Simulation summary

monoclinic O6 Sn1 Ta2 (C2/c), wavelength: 532 by HSE06 with independent particles, at 532 nm -> index of refraction at λ = 532 nm (HSE06, if hν is below the direct bandgap) 2.34, optical birefringence at λ = 532 nm calculated from HSE06 bands (provided ħω is below the direct bandgap) 0.169